Simulation summary

When the 180° domain wall on (110) in polar orthorhombic (Pca21) HfO2 (a twin that exchanges a and b, by the operation (b,a,-c)) is calculated with r²SCAN (remark: not checked against measurements), the domain wall energy density is 536.4 mJ/m², the wall-migration barrier for the entire wall advancing one step, each O staying in its own cation tetrahedron is 113.0 mJ/m² and the polarisation change across the wall, with oxygen remaining in its cation tetrahedron is 104.2 μC cm⁻².
When the 180° ferroelectric domain wall parallel to (100) in the polar orthorhombic (Pca2_1) phase of ZrO2 (-3% biaxial strain orthogonal to the polarization axis, tetragonal pattern maintained and polar layers in register) is calculated with r²SCAN (remark: not checked against measurements), the domain wall energy density is 251.2 mJ/m², the wall-migration barrier for the entire wall advancing one step, each O staying in its own cation tetrahedron is 43.1 mJ/m² and the polarisation change across the wall, with oxygen remaining in its cation tetrahedron is 125.6 μC cm⁻².
When the 180° ferroelectric domain wall parallel to (110) in the polar orthorhombic (Pca2_1) phase of Hf0.5Zr0.5O2 (with the tetragonal pattern kept and the polar layers in register, cations ordered in planes that alternate along a) is calculated with r²SCAN+rVV10 (remark: not checked against measurements), the domain wall energy density is 342.6 mJ/m², the wall-migration barrier for the entire wall advancing one step, each O staying in its own cation tetrahedron is 61.4 mJ/m², the 0 K critical field Ec for uniform domain wall translation without oxygen leaving its cation tetrahedron is 3.6 MV/cm, the polarisation change across the wall, with oxygen remaining in its cation tetrahedron is 108.0 μC cm⁻² and the normal expansion at the domain wall, δ⊥ is 1 pm.